Relaxed structures from a DFT study of these cases:
- a 2-atom Cu cluster on bare monoclinic WO3(001)
- a single Cu adatom on bare monoclinic WO3(001)
- a 3-atom Cu cluster on bare monoclinic WO3(001)
- a 4-atom Cu cluster on bare monoclinic WO3(001)
- a 5-atom Cu cluster on bare monoclinic WO3(001)
- a 6-atom Cu cluster on bare monoclinic WO3(001)

They can include metastable forms and reference structures, such as a clean host or a free molecule. Learned potentials proposed many of the starting structures, and made any amorphous part.

A slab (Cu6O96W32, net moment 0.1 μB), relaxed in r2SCAN+rVV10 with the first 64 atoms held:
134
Lattice="10.4162 0 0 -0.0416 10.4161 0 0 0 34.3" pbc="T T F"
O 4.424 1.112 2
O 9.318 1.441 2.007
O 9.612 6.32 2
O 4.089 6.649 2.007
W 4.149 1.048 3.661
W 9.276 1.123 3.662
O 8.126 4.812 3.746
O 2.88 4.854 3.699
W 4.048 6.331 3.662
W 9.336 6.256 3.661
O 2.897 10.02 3.746
O 8.067 10.062 3.699
O 2.665 2.281 3.782
O 5.56 5.126 3.781
O 7.852 7.489 3.782
O 0.332 10.335 3.781
O 7.857 2.3 4.171
O 0.109 2.528 4.24
O 5.28 2.56 4.194
O 0.368 5.108 4.168
O 2.628 7.508 4.171
O 5.297 7.736 4.24
O 0.051 7.768 4.194
O 5.555 10.316 4.168
W 1.564 3.659 4.407
W 6.673 3.763 4.408
W 6.751 8.867 4.407
W 1.444 8.971 4.408
O 9.296 0.739 5.964
O 3.805 1.02 5.976
O 4.067 5.947 5.964
O 8.992 6.228 5.976
O 1.916 3.687 6.095
O 6.723 4.072 6.104
O 7.103 8.895 6.095
O 1.494 9.28 6.104
W 4.214 0.994 7.665
W 9.344 1.102 7.664
O 0.459 2.131 7.727
O 5.624 2.179 7.666
O 8.207 2.538 7.728
O 0.05 4.708 7.725
W 9.402 6.202 7.665
W 4.115 6.31 7.664
O 5.646 7.339 7.727
O 0.395 7.387 7.666
O 2.978 7.746 7.728
O 5.237 9.916 7.725
O 3.039 2.491 8.233
O 5.211 4.751 8.222
O 2.626 5.152 8.223
O 8.226 7.699 8.233
O -0.018 9.959 8.222
O 7.813 10.36 8.223
W 1.601 3.622 8.293
W 6.707 3.694 8.293
O 7.883 5.107 8.284
W 6.788 8.83 8.293
W 1.478 8.902 8.293
O 2.654 10.315 8.284
O 4.554 1.029 9.857
O 9.432 1.367 9.868
O 9.741 6.237 9.857
O 4.203 6.575 9.868
O 6.766 3.253 9.981
O 1.193 3.606 9.991
O 1.541 8.473 9.983
O 6.381 8.83 9.991
W 9.489 0.909 11.546
W 4.141 1.043 11.547
O 3.051 4.726 11.54
W 4.254 6.106 11.547
W 9.321 6.26 11.547
O 7.892 7.377 11.535
O 2.704 2.147 11.572
O 5.763 5.085 11.584
O 8.258 9.935 11.574
O 0.535 10.308 11.598
O 8.322 4.694 11.675
O 3.103 9.899 11.672
O 7.976 2.082 12.121
O 5.294 2.511 12.056
O 0.081 7.725 12.054
O 5.668 10.357 12.138
O 0.122 2.458 12.171
W 6.854 3.508 12.159
W 1.512 3.65 12.168
O 0.478 5.142 12.151
O 2.755 7.306 12.154
O 5.324 7.661 12.167
W 1.629 8.73 12.177
W 6.7 8.86 12.168
O 4.295 5.696 13.655
O 8.985 6.351 13.659
O 9.525 0.539 13.753
O 3.832 1.072 13.76
O 1.969 3.562 13.861
O 6.821 3.777 13.891
O 7.13 8.823 13.871
O 1.577 9.109 13.89
O 0.157 4.73 15.298
W 4.239 6.123 15.338
W 9.396 6.168 15.333
O 3.11 7.606 15.329
W 9.542 0.823 15.454
W 4.121 1.02 15.458
O 0.452 7.298 15.618
O 5.694 7.31 15.551
O 0.499 2.079 15.681
O 5.328 9.982 15.672
O 5.643 2.093 15.75
O 8.345 2.295 15.767
O 8.035 4.966 15.861
O 5.361 4.688 15.996
O 2.774 5.101 15.965
O 8.019 10.219 16.047
W 6.904 3.465 16.077
W 1.555 3.633 16.055
O 8.31 7.596 16.071
W 1.694 8.674 16.086
W 6.753 8.824 16.058
O 2.817 10.213 16.094
O 3.049 2.422 16.173
O 0.204 9.899 16.195
O 0.972 3.961 17.682
O 2.077 8.117 17.707
O 6.538 8.703 17.813
O 6.908 3.476 17.857
Cu 5.098 5.204 17.881
Cu 8.466 6.956 17.919
Cu 9.906 5.083 18.231
Cu 3.613 7.028 18.206
Cu 6.003 7.12 18.693
Cu 7.521 5.056 18.752

A slab (Cu6O96W32), relaxed in r2SCAN+rVV10 with the first 64 atoms held:
134
Lattice="10.4162 0 0 -0.0416 10.4161 0 0 0 34.3" pbc="T T F"
O 4.424 1.112 2
O 9.318 1.441 2.007
O 9.612 6.32 2
O 4.089 6.649 2.007
W 4.149 1.048 3.661
W 9.276 1.123 3.662
O 8.126 4.812 3.746
O 2.88 4.854 3.699
W 4.048 6.331 3.662
W 9.336 6.256 3.661
O 2.897 10.02 3.746
O 8.067 10.062 3.699
O 2.665 2.281 3.782
O 5.56 5.126 3.781
O 7.852 7.489 3.782
O 0.332 10.335 3.781
O 7.857 2.3 4.171
O 0.109 2.528 4.24
O 5.28 2.56 4.194
O 0.368 5.108 4.168
O 2.628 7.508 4.171
O 5.297 7.736 4.24
O 0.051 7.768 4.194
O 5.555 10.316 4.168
W 1.564 3.659 4.407
W 6.673 3.763 4.408
W 6.751 8.867 4.407
W 1.444 8.971 4.408
O 9.296 0.739 5.964
O 3.805 1.02 5.976
O 4.067 5.947 5.964
O 8.992 6.228 5.976
O 1.916 3.687 6.095
O 6.723 4.072 6.104
O 7.103 8.895 6.095
O 1.494 9.28 6.104
W 4.214 0.994 7.665
W 9.344 1.102 7.664
O 0.459 2.131 7.727
O 5.624 2.179 7.666
O 8.207 2.538 7.728
O 0.05 4.708 7.725
W 9.402 6.202 7.665
W 4.115 6.31 7.664
O 5.646 7.339 7.727
O 0.395 7.387 7.666
O 2.978 7.746 7.728
O 5.237 9.916 7.725
O 3.039 2.491 8.233
O 5.211 4.751 8.222
O 2.626 5.152 8.223
O 8.226 7.699 8.233
O -0.018 9.959 8.222
O 7.813 10.36 8.223
W 1.601 3.622 8.293
W 6.707 3.694 8.293
O 7.883 5.107 8.284
W 6.788 8.83 8.293
W 1.478 8.902 8.293
O 2.654 10.315 8.284
O 4.554 1.029 9.857
O 9.432 1.367 9.868
O 9.741 6.237 9.857
O 4.203 6.575 9.868
O 6.735 3.251 9.983
O 1.21 3.587 9.995
O 1.511 8.451 9.978
O 6.388 8.789 9.991
W 9.473 0.889 11.542
W 4.142 0.972 11.546
W 4.242 6.121 11.547
W 9.328 6.186 11.547
O 8.247 9.916 11.515
O 2.736 2.136 11.618
O 3.074 4.72 11.556
O 8.321 4.665 11.587
O 5.753 5.097 11.614
O 7.917 7.346 11.625
O 3.097 9.864 11.591
O 0.541 10.294 11.583
O 7.985 2.097 12.133
O 5.301 2.486 12.128
O 0.5 5.128 12.101
O 2.746 7.3 12.125
O 0.07 7.7 12.126
O 5.697 10.343 12.099
O 0.149 2.432 12.197
W 6.817 3.498 12.163
W 1.534 3.62 12.172
O 5.322 7.659 12.183
W 1.589 8.707 12.18
W 6.721 8.831 12.183
O 9.466 0.422 13.623
O 3.844 0.853 13.699
O 9.034 6.101 13.705
O 4.24 5.777 13.752
O 1.978 3.641 13.869
O 6.848 3.922 13.867
O 7.112 8.823 13.893
O 1.643 9.082 13.895
W 9.49 0.952 15.277
W 4.189 0.926 15.389
O 0.471 2.153 15.385
O 8.262 2.319 15.407
W 9.376 6.144 15.396
O 5.592 2.167 15.477
W 4.258 6.064 15.452
O 0.371 7.386 15.549
O 0.243 4.798 15.704
O 5.622 7.341 15.71
O 3.029 7.467 15.764
O 5.411 9.995 15.776
O 3.055 2.265 16.037
W 6.849 3.498 16.04
O 8.246 7.502 16.05
W 1.632 3.541 16.084
O 5.447 4.762 16.133
O 2.885 4.936 16.133
O 8.115 4.916 16.091
W 1.638 8.693 16.125
O 0.192 10.034 16.076
O 2.873 10.115 16.101
O 8.073 10.224 16.061
W 6.809 8.754 16.152
Cu 9.484 0.007 17.681
O 6.954 2.986 17.719
O 1.264 3.309 17.788
O 1.482 8.445 17.855
O 6.689 8.748 17.905
Cu 8.217 1.895 18.541
Cu 0.077 2.077 18.534
Cu 0.059 8.722 19.065
Cu 8.175 8.878 19.062
Cu 9.466 0.321 19.893

A slab (Cu6O96W32, net moment 0.2 μB), relaxed in r2SCAN+rVV10 with the first 64 atoms held:
134
Lattice="10.4162 0 0 -0.0416 10.4161 0 0 0 34.3" pbc="T T F"
O 4.424 1.112 2
O 9.318 1.441 2.007
O 9.612 6.32 2
O 4.089 6.649 2.007
W 4.149 1.048 3.661
W 9.276 1.123 3.662
O 8.126 4.812 3.746
O 2.88 4.854 3.699
W 4.048 6.331 3.662
W 9.336 6.256 3.661
O 2.897 10.02 3.746
O 8.067 10.062 3.699
O 2.665 2.281 3.782
O 5.56 5.126 3.781
O 7.852 7.489 3.782
O 0.332 10.335 3.781
O 7.857 2.3 4.171
O 0.109 2.528 4.24
O 5.28 2.56 4.194
O 0.368 5.108 4.168
O 2.628 7.508 4.171
O 5.297 7.736 4.24
O 0.051 7.768 4.194
O 5.555 10.316 4.168
W 1.564 3.659 4.407
W 6.673 3.763 4.408
W 6.751 8.867 4.407
W 1.444 8.971 4.408
O 9.296 0.739 5.964
O 3.805 1.02 5.976
O 4.067 5.947 5.964
O 8.992 6.228 5.976
O 1.916 3.687 6.095
O 6.723 4.072 6.104
O 7.103 8.895 6.095
O 1.494 9.28 6.104
W 4.214 0.994 7.665
W 9.344 1.102 7.664
O 0.459 2.131 7.727
O 5.624 2.179 7.666
O 8.207 2.538 7.728
O 0.05 4.708 7.725
W 9.402 6.202 7.665
W 4.115 6.31 7.664
O 5.646 7.339 7.727
O 0.395 7.387 7.666
O 2.978 7.746 7.728
O 5.237 9.916 7.725
O 3.039 2.491 8.233
O 5.211 4.751 8.222
O 2.626 5.152 8.223
O 8.226 7.699 8.233
O -0.018 9.959 8.222
O 7.813 10.36 8.223
W 1.601 3.622 8.293
W 6.707 3.694 8.293
O 7.883 5.107 8.284
W 6.788 8.83 8.293
W 1.478 8.902 8.293
O 2.654 10.315 8.284
O 4.554 1.029 9.857
O 9.432 1.367 9.868
O 9.741 6.237 9.857
O 4.203 6.575 9.868
O 6.756 3.256 9.987
O 1.211 3.604 10
O 1.518 8.471 9.992
O 6.4 8.814 10.004
W 4.181 1.027 11.549
W 9.369 6.23 11.547
W 9.47 0.976 11.552
O 2.719 2.149 11.616
O 3.033 4.74 11.594
O 5.72 5.051 11.601
W 4.247 6.164 11.552
O 7.912 7.358 11.592
O 3.067 9.906 11.642
O 8.233 9.956 11.604
O 0.475 10.273 11.633
O 8.301 4.691 11.659
O 7.968 2.095 12.143
O 0.133 2.443 12.147
O 5.311 2.478 12.109
O 0.447 5.103 12.147
O 2.751 7.313 12.139
O 0.085 7.683 12.115
O 5.633 10.3 12.142
W 1.566 3.636 12.173
W 6.841 3.555 12.179
O 5.347 7.63 12.182
W 1.615 8.763 12.154
W 6.764 8.845 12.153
O 3.772 0.987 13.729
O 4.287 5.663 13.665
O 8.923 6.191 13.719
O 9.537 0.592 13.795
O 1.878 3.549 13.911
O 6.836 3.869 13.921
O 7.191 8.819 13.878
O 1.611 9.124 13.892
W 4.287 6.15 15.32
W 4.19 0.921 15.393
W 9.327 6.202 15.383
O 5.742 7.282 15.419
O 3.126 7.589 15.401
W 9.518 0.861 15.486
O 0.405 7.323 15.477
O 5.397 9.962 15.486
O 5.62 2.123 15.64
O 0.117 4.756 15.641
O 8.303 2.332 15.69
O 0.441 2.121 15.882
O 2.783 5.071 15.897
W 1.644 8.691 16.003
W 6.828 8.794 16.002
O 3.053 2.348 16.074
W 6.906 3.488 16.103
W 1.557 3.661 16.099
O 5.36 4.75 16.12
O 8.033 4.998 16.106
O 8.306 7.585 16.104
O 0.206 9.924 16.135
O 2.884 10.157 16.137
O 8.033 10.237 16.132
O 1.757 8.119 17.664
O 6.328 8.665 17.686
O 6.832 3.246 17.843
Cu 3.664 2.478 17.853
O 1.474 3.857 17.858
Cu 4.621 5.22 17.88
Cu 2.873 6.738 18.328
Cu 5.07 7.456 18.305
Cu 5.34 3.336 19.099
Cu 2.961 4.26 19.12

A slab (Cu6O96W32, net moment 0.3 μB), relaxed in r2SCAN+rVV10 with the first 64 atoms held:
134
Lattice="10.4162 0 0 -0.0416 10.4161 0 0 0 34.3" pbc="T T F"
O 4.424 1.112 2
O 9.318 1.441 2.007
O 9.612 6.32 2
O 4.089 6.649 2.007
W 4.149 1.048 3.661
W 9.276 1.123 3.662
O 8.126 4.812 3.746
O 2.88 4.854 3.699
W 4.048 6.331 3.662
W 9.336 6.256 3.661
O 2.897 10.02 3.746
O 8.067 10.062 3.699
O 2.665 2.281 3.782
O 5.56 5.126 3.781
O 7.852 7.489 3.782
O 0.332 10.335 3.781
O 7.857 2.3 4.171
O 0.109 2.528 4.24
O 5.28 2.56 4.194
O 0.368 5.108 4.168
O 2.628 7.508 4.171
O 5.297 7.736 4.24
O 0.051 7.768 4.194
O 5.555 10.316 4.168
W 1.564 3.659 4.407
W 6.673 3.763 4.408
W 6.751 8.867 4.407
W 1.444 8.971 4.408
O 9.296 0.739 5.964
O 3.805 1.02 5.976
O 4.067 5.947 5.964
O 8.992 6.228 5.976
O 1.916 3.687 6.095
O 6.723 4.072 6.104
O 7.103 8.895 6.095
O 1.494 9.28 6.104
W 4.214 0.994 7.665
W 9.344 1.102 7.664
O 0.459 2.131 7.727
O 5.624 2.179 7.666
O 8.207 2.538 7.728
O 0.05 4.708 7.725
W 9.402 6.202 7.665
W 4.115 6.31 7.664
O 5.646 7.339 7.727
O 0.395 7.387 7.666
O 2.978 7.746 7.728
O 5.237 9.916 7.725
O 3.039 2.491 8.233
O 5.211 4.751 8.222
O 2.626 5.152 8.223
O 8.226 7.699 8.233
O -0.018 9.959 8.222
O 7.813 10.36 8.223
W 1.601 3.622 8.293
W 6.707 3.694 8.293
O 7.883 5.107 8.284
W 6.788 8.83 8.293
W 1.478 8.902 8.293
O 2.654 10.315 8.284
O 4.554 1.029 9.857
O 9.432 1.367 9.868
O 9.741 6.237 9.857
O 4.203 6.575 9.868
O 6.771 3.266 9.993
O 1.206 3.606 10.003
O 1.543 8.487 9.995
O 6.391 8.831 10.003
W 4.182 1.052 11.547
W 9.365 6.269 11.548
W 9.478 0.966 11.55
O 2.705 2.142 11.603
O 3.034 4.74 11.582
O 5.723 5.06 11.608
W 4.247 6.164 11.552
O 7.896 7.375 11.559
O 8.238 9.953 11.612
O 0.493 10.283 11.63
O 8.304 4.713 11.72
O 3.084 9.915 11.706
O 7.968 2.089 12.124
O 5.301 2.494 12.059
O 2.746 7.31 12.15
O 0.092 7.709 12.065
O 5.634 10.322 12.149
O 0.129 2.445 12.169
W 1.555 3.648 12.154
W 6.854 3.551 12.151
O 0.446 5.112 12.155
O 5.334 7.643 12.17
W 1.632 8.773 12.169
W 6.746 8.857 12.153
O 4.296 5.68 13.677
O 8.962 6.388 13.682
O 9.529 0.53 13.789
O 3.82 1.102 13.797
O 1.945 3.556 13.886
O 6.789 3.767 13.911
O 7.132 8.821 13.89
O 1.577 9.106 13.914
O 0.113 4.724 15.265
W 4.245 6.121 15.343
W 9.384 6.186 15.338
O 3.152 7.629 15.303
W 9.545 0.813 15.478
W 4.103 1.043 15.484
O 0.475 7.272 15.619
O 5.727 7.273 15.552
O 5.316 9.962 15.638
O 0.482 2.072 15.728
O 8.343 2.326 15.734
O 5.646 2.062 15.821
O 7.994 5.007 15.86
W 6.91 3.47 16.038
W 1.54 3.656 16.007
O 5.314 4.657 16.014
O 2.742 5.134 15.952
W 1.703 8.672 16.033
W 6.742 8.838 16.003
O 8.351 7.641 16.083
O 2.817 10.228 16.12
O 7.997 10.257 16.082
O 3.044 2.454 16.17
O 0.196 9.877 16.187
O 0.947 4.007 17.632
O 2.102 8.099 17.651
O 6.931 3.504 17.825
O 6.518 8.688 17.763
Cu 5.094 5.195 17.897
Cu 8.463 6.982 17.927
Cu 9.901 5.106 18.221
Cu 3.607 7.021 18.198
Cu 7.518 5.072 18.739
Cu 5.993 7.129 18.671

A slab (Cu6O96W32, net moment 0.2 μB), relaxed in r2SCAN+rVV10 with the first 64 atoms held:
134
Lattice="10.4162 0 0 -0.0416 10.4161 0 0 0 34.3" pbc="T T F"
O 4.424 1.112 2
O 9.318 1.441 2.007
O 9.612 6.32 2
O 4.089 6.649 2.007
W 4.149 1.048 3.661
W 9.276 1.123 3.662
O 8.126 4.812 3.746
O 2.88 4.854 3.699
W 4.048 6.331 3.662
W 9.336 6.256 3.661
O 2.897 10.02 3.746
O 8.067 10.062 3.699
O 2.665 2.281 3.782
O 5.56 5.126 3.781
O 7.852 7.489 3.782
O 0.332 10.335 3.781
O 7.857 2.3 4.171
O 0.109 2.528 4.24
O 5.28 2.56 4.194
O 0.368 5.108 4.168
O 2.628 7.508 4.171
O 5.297 7.736 4.24
O 0.051 7.768 4.194
O 5.555 10.316 4.168
W 1.564 3.659 4.407
W 6.673 3.763 4.408
W 6.751 8.867 4.407
W 1.444 8.971 4.408
O 9.296 0.739 5.964
O 3.805 1.02 5.976
O 4.067 5.947 5.964
O 8.992 6.228 5.976
O 1.916 3.687 6.095
O 6.723 4.072 6.104
O 7.103 8.895 6.095
O 1.494 9.28 6.104
W 4.214 0.994 7.665
W 9.344 1.102 7.664
O 0.459 2.131 7.727
O 5.624 2.179 7.666
O 8.207 2.538 7.728
O 0.05 4.708 7.725
W 9.402 6.202 7.665
W 4.115 6.31 7.664
O 5.646 7.339 7.727
O 0.395 7.387 7.666
O 2.978 7.746 7.728
O 5.237 9.916 7.725
O 3.039 2.491 8.233
O 5.211 4.751 8.222
O 2.626 5.152 8.223
O 8.226 7.699 8.233
O -0.018 9.959 8.222
O 7.813 10.36 8.223
W 1.601 3.622 8.293
W 6.707 3.694 8.293
O 7.883 5.107 8.284
W 6.788 8.83 8.293
W 1.478 8.902 8.293
O 2.654 10.315 8.284
O 4.554 1.029 9.857
O 9.432 1.367 9.868
O 9.741 6.237 9.857
O 4.203 6.575 9.868
O 6.747 3.259 9.989
O 1.216 3.58 10.001
O 1.511 8.474 9.994
O 6.413 8.794 10.007
W 4.199 1.001 11.551
W 9.455 0.978 11.553
O 3.035 4.73 11.557
O 8.301 4.681 11.642
O 5.716 5.054 11.618
W 4.228 6.165 11.551
W 9.387 6.202 11.551
O 7.922 7.34 11.649
O 3.067 9.898 11.633
O 8.238 9.948 11.6
O 0.47 10.273 11.646
O 2.731 2.133 11.656
O 7.965 2.099 12.13
O 5.314 2.471 12.117
O 0.466 5.091 12.109
O 2.743 7.313 12.131
O 0.086 7.676 12.123
O 5.646 10.291 12.112
O 0.144 2.433 12.177
W 1.585 3.616 12.176
W 6.829 3.56 12.175
O 5.345 7.624 12.195
W 1.6 8.768 12.152
W 6.774 8.821 12.162
O 4.217 5.635 13.648
O 3.841 0.911 13.735
O 9.022 6.076 13.731
O 9.47 0.581 13.793
O 1.914 3.609 13.916
O 6.847 3.869 13.923
O 7.163 8.844 13.895
O 1.603 9.131 13.893
W 4.268 6.184 15.284
W 4.195 0.936 15.41
W 9.385 6.143 15.405
O 5.733 7.278 15.402
O 3.115 7.604 15.387
W 9.494 0.875 15.478
O 0.428 7.315 15.487
O 5.657 2.104 15.597
O 8.312 2.334 15.748
O 5.392 9.939 15.66
O 0.481 2.094 15.764
O 0.178 4.74 15.768
O 3.121 2.364 16.027
O 8.33 7.555 16.029
W 1.619 8.727 16.002
W 6.845 8.771 16.033
W 6.876 3.5 16.09
W 1.642 3.561 16.117
O 5.351 4.758 16.071
O 8.048 4.981 16.121
O 2.831 5.086 16.056
O 0.181 9.927 16.142
O 2.851 10.182 16.118
O 8.03 10.216 16.159
Cu 4.275 5.214 17.678
O 1.76 8.188 17.674
O 6.457 8.498 17.73
O 6.724 3.252 17.825
O 1.542 3.552 17.876
Cu 3.006 7.1 18.519
Cu 5.287 7.281 18.519
Cu 5.316 3.514 19.058
Cu 3.008 3.665 19.056
Cu 4.256 5.528 19.892

A slab (Cu6O96W32, net moment 0.4 μB), relaxed in PBEsol with the first 64 atoms held:
134
Lattice="10.4162 0 0 -0.0416 10.4161 0 0 0 34.3" pbc="T T F"
O 4.424 1.112 2
O 9.318 1.441 2.007
O 9.612 6.32 2
O 4.089 6.649 2.007
W 4.149 1.048 3.661
W 9.276 1.123 3.662
O 8.126 4.812 3.746
O 2.88 4.854 3.699
W 4.048 6.331 3.662
W 9.336 6.256 3.661
O 2.897 10.02 3.746
O 8.067 10.062 3.699
O 2.665 2.281 3.782
O 5.56 5.126 3.781
O 7.852 7.489 3.782
O 0.332 10.335 3.781
O 7.857 2.3 4.171
O 0.109 2.528 4.24
O 5.28 2.56 4.194
O 0.368 5.108 4.168
O 2.628 7.508 4.171
O 5.297 7.736 4.24
O 0.051 7.768 4.194
O 5.555 10.316 4.168
W 1.564 3.659 4.407
W 6.673 3.763 4.408
W 6.751 8.867 4.407
W 1.444 8.971 4.408
O 9.296 0.739 5.964
O 3.805 1.02 5.976
O 4.067 5.947 5.964
O 8.992 6.228 5.976
O 1.916 3.687 6.095
O 6.723 4.072 6.104
O 7.103 8.895 6.095
O 1.494 9.28 6.104
W 4.214 0.994 7.665
W 9.344 1.102 7.664
O 0.459 2.131 7.727
O 5.624 2.179 7.666
O 8.207 2.538 7.728
O 0.05 4.708 7.725
W 9.402 6.202 7.665
W 4.115 6.31 7.664
O 5.646 7.339 7.727
O 0.395 7.387 7.666
O 2.978 7.746 7.728
O 5.237 9.916 7.725
O 3.039 2.491 8.233
O 5.211 4.751 8.222
O 2.626 5.152 8.223
O 8.226 7.699 8.233
O -0.018 9.959 8.222
O 7.813 10.36 8.223
W 1.601 3.622 8.293
W 6.707 3.694 8.293
O 7.883 5.107 8.284
W 6.788 8.83 8.293
W 1.478 8.902 8.293
O 2.654 10.315 8.284
O 4.554 1.029 9.857
O 9.432 1.367 9.868
O 9.741 6.237 9.857
O 4.203 6.575 9.868
O 6.769 3.301 10.009
O 1.237 3.602 10.017
O 1.542 8.521 10.01
O 6.424 8.826 10.017
W 4.224 1.042 11.562
W 9.454 1.006 11.566
O 3.037 4.757 11.62
W 4.221 6.206 11.569
W 9.409 6.257 11.565
O 7.919 7.387 11.616
O 2.729 2.155 11.654
O 5.711 5.073 11.662
O 3.076 9.941 11.745
O 8.243 9.969 11.653
O 0.48 10.296 11.68
O 8.297 4.737 11.754
O 7.973 2.118 12.105
O 5.315 2.497 12.055
O 0.453 5.108 12.138
O 2.752 7.34 12.134
O 0.107 7.71 12.055
O 5.641 10.32 12.126
O 0.138 2.454 12.163
W 1.588 3.628 12.166
W 6.837 3.595 12.163
O 5.341 7.654 12.162
W 1.614 8.818 12.182
W 6.778 8.84 12.164
O 4.291 5.741 13.699
O 9.03 6.41 13.703
O 9.521 0.595 13.82
O 3.884 1.122 13.823
O 1.923 3.563 13.919
O 6.79 3.743 13.94
O 7.095 8.837 13.924
O 1.559 9.087 13.946
O 0.128 4.739 15.291
O 3.137 7.654 15.325
W 4.23 6.158 15.378
W 9.404 6.193 15.375
W 9.535 0.848 15.518
W 4.123 1.056 15.521
O 5.708 7.308 15.607
O 0.479 7.286 15.71
O 5.319 9.993 15.707
O 0.48 2.096 15.789
O 8.339 2.341 15.79
O 5.647 2.087 15.895
O 8.002 5.022 15.862
W 1.551 3.666 16.041
O 5.319 4.682 16.018
O 2.746 5.147 15.979
W 6.753 8.85 16.041
W 6.901 3.501 16.068
O 8.347 7.661 16.087
W 1.697 8.704 16.069
O 2.808 10.254 16.122
O 8.001 10.271 16.109
O 3.045 2.47 16.202
O 0.198 9.9 16.221
O 0.937 4.047 17.663
O 2.155 8.137 17.685
O 6.544 8.708 17.815
O 6.935 3.554 17.868
Cu 5.146 5.237 17.887
Cu 8.448 6.999 17.915
Cu 9.904 5.133 18.229
Cu 3.641 7.058 18.203
Cu 6.022 7.162 18.71
Cu 7.527 5.098 18.768

A slab (Cu6O96W32, net moment 0.4 μB), relaxed in rev-vdW-DF2 with the first 64 atoms held:
134
Lattice="10.4162 0 0 -0.0416 10.4161 0 0 0 34.3" pbc="T T F"
O 4.424 1.112 2
O 9.318 1.441 2.007
O 9.612 6.32 2
O 4.089 6.649 2.007
W 4.149 1.048 3.661
W 9.276 1.123 3.662
O 8.126 4.812 3.746
O 2.88 4.854 3.699
W 4.048 6.331 3.662
W 9.336 6.256 3.661
O 2.897 10.02 3.746
O 8.067 10.062 3.699
O 2.665 2.281 3.782
O 5.56 5.126 3.781
O 7.852 7.489 3.782
O 0.332 10.335 3.781
O 7.857 2.3 4.171
O 0.109 2.528 4.24
O 5.28 2.56 4.194
O 0.368 5.108 4.168
O 2.628 7.508 4.171
O 5.297 7.736 4.24
O 0.051 7.768 4.194
O 5.555 10.316 4.168
W 1.564 3.659 4.407
W 6.673 3.763 4.408
W 6.751 8.867 4.407
W 1.444 8.971 4.408
O 9.296 0.739 5.964
O 3.805 1.02 5.976
O 4.067 5.947 5.964
O 8.992 6.228 5.976
O 1.916 3.687 6.095
O 6.723 4.072 6.104
O 7.103 8.895 6.095
O 1.494 9.28 6.104
W 4.214 0.994 7.665
W 9.344 1.102 7.664
O 0.459 2.131 7.727
O 5.624 2.179 7.666
O 8.207 2.538 7.728
O 0.05 4.708 7.725
W 9.402 6.202 7.665
W 4.115 6.31 7.664
O 5.646 7.339 7.727
O 0.395 7.387 7.666
O 2.978 7.746 7.728
O 5.237 9.916 7.725
O 3.039 2.491 8.233
O 5.211 4.751 8.222
O 2.626 5.152 8.223
O 8.226 7.699 8.233
O -0.018 9.959 8.222
O 7.813 10.36 8.223
W 1.601 3.622 8.293
W 6.707 3.694 8.293
O 7.883 5.107 8.284
W 6.788 8.83 8.293
W 1.478 8.902 8.293
O 2.654 10.315 8.284
O 4.554 1.029 9.857
O 9.432 1.367 9.868
O 9.741 6.237 9.857
O 4.203 6.575 9.868
O 6.769 3.272 10.01
O 1.209 3.602 10.019
O 1.54 8.49 10.011
O 6.396 8.826 10.019
W 4.203 1.039 11.565
W 9.466 0.976 11.566
O 2.683 2.105 11.635
O 3.066 4.707 11.598
O 5.75 5.09 11.644
W 4.235 6.176 11.568
W 9.386 6.256 11.566
O 7.874 7.337 11.593
O 8.27 9.919 11.627
O 8.336 4.682 11.749
O 3.117 9.884 11.734
O 0.521 10.312 11.663
O 7.939 2.059 12.144
O 5.274 2.521 12.08
O 0.065 7.734 12.084
O 0.101 2.467 12.199
W 1.571 3.63 12.181
W 6.846 3.566 12.183
O 0.481 5.135 12.171
O 2.719 7.281 12.168
O 5.305 7.667 12.201
W 1.625 8.787 12.197
W 6.762 8.839 12.183
O 5.669 10.345 12.167
O 4.302 5.668 13.716
O 8.97 6.378 13.722
O 9.528 0.519 13.825
O 3.83 1.09 13.834
O 1.951 3.548 13.928
O 7.141 8.806 13.934
O 6.788 3.767 13.958
O 1.582 9.1 13.958
O 0.098 4.691 15.34
W 4.25 6.109 15.393
W 9.39 6.175 15.389
O 3.181 7.64 15.375
W 9.541 0.809 15.524
W 4.123 1.023 15.531
O 5.758 7.235 15.619
O 0.501 7.246 15.662
O 5.306 9.927 15.675
O 0.515 2.041 15.783
O 8.372 2.34 15.767
O 5.675 2.034 15.878
O 7.978 5.027 15.937
O 2.729 5.144 16.005
W 6.913 3.467 16.11
W 1.556 3.633 16.075
O 5.297 4.637 16.116
W 1.703 8.67 16.102
W 6.754 8.817 16.075
O 7.983 10.265 16.144
O 3.077 2.458 16.231
O 8.383 7.641 16.183
O 2.806 10.236 16.191
O 0.18 9.85 16.25
O 0.974 3.966 17.723
O 2.087 8.102 17.741
O 6.495 8.696 17.841
O 6.971 3.46 17.904
Cu 5.068 5.196 18.018
Cu 8.513 6.955 18.047
Cu 9.94 5.05 18.378
Cu 3.585 7.043 18.353
Cu 6.012 7.139 18.811
Cu 7.521 5.033 18.874
